| Compound | Space group | Functional | Remark | Electron effective mass m* [m_e] |
|---|---|---|---|---|
| BaSr₃AsBiO | I4mm | r2SCAN+D3(BJ)-ATM | - | 0.24 |
| NaLuTe₂ | P-3m1 | r2SCAN meta-GGA | doubtful | 0.62 |